First-principles data

near-interfacial V_O in an amorphous HfO2/In2O3 bilayer, both layers amorphous, 0.3 Å into the amorphous In2O3 from interface 2, total charge 0, reaction: the O vacancy + H2 → 2 H on its cations
functional: RPBE + transition-state theory with a kT/h prefactor
remark: one path at one site in one model; an end point may not be fully relaxed; not checked against measurements
log10 of the zero-point-corrected reverse rate per second (at 125 °C): 7.7
log10 of the zero-point-corrected reverse rate per second (at 400 °C): 10.1

near-interfacial V_O in an amorphous Al2O3/InGa3Zn2O8 bilayer, both layers amorphous, 0.3 Å into the amorphous InGa3Zn2O8 from interface 1, total charge 0, reaction: the O vacancy + H2 → 2 H on its cations
functional: HSE06 + transition-state theory with a kT/h prefactor
remark: one path at one site in one model; the products have a lower arrangement; not checked against measurements
log10 of the zero-point-corrected reverse rate per second (at 125 °C): 4.2
log10 of the zero-point-corrected reverse rate per second (at 400 °C): 8.0

Si_2O≡Si dangling bond near the interface in Si(001)/SiO2/HfO2, 0.6 Å into the Si from interface 1, the upper (001) face of Si against SiO2, total charge 0, reaction: Si-H → bare Si + H in a nearby bond
functional: r2SCAN + transition-state theory with a kT/h prefactor
remark: one path at one site in one model; the products have a lower arrangement; the same calculation in HSE06 missed its lab check
log10 of the zero-point-corrected reverse rate per second (at 125 °C): 5.2
log10 of the zero-point-corrected reverse rate per second (at 400 °C): 8.6

near-interfacial V_O in Si0.75Ge0.25(001)/SiO2/HfO2 (Si0.75Ge0.25 pseudomorphic to Si), 2.6 Å into the amorphous SiO2 from interface 1, the upper (001) face of Si0.75Ge0.25 against SiO2, total charge 0, reaction: among the atoms of Si-Si + H2, a step that breaks H-H and forms Hf-O, Si-H and Si-H
functional: HSE06 + transition-state theory with a kT/h prefactor
remark: one path at one site in one model; a more direct path may be much lower; not checked against measurements
log10 of the zero-point-corrected reverse rate per second (at 125 °C): -35.6
log10 of the zero-point-corrected reverse rate per second (at 400 °C): -15.6